Simulation summary

crystal	theory	remark	energy per atom to add monolayer 1 from the unstrained bulk metal (negative if it wets) [eV]	energy per atom to add monolayer 2 from the unstrained bulk metal [eV]	energy per atom to add monolayer 3 from the unstrained bulk metal [eV]	change in surface energy from the first monolayer, against the bulk metal [J/m²]	binding energy per atom of the first monolayer against free atoms (positive if bound) [eV]	energy per atom to bury the first monolayer under the substrate's top layer [eV]
pseudomorphic ruthenium on iridium (111)	rev-vdW-DF2	the same calculation in r2SCAN+rVV10 missed its lab check on wetting	0.22	-0.11	-0.04	0.55	6.94	-0.35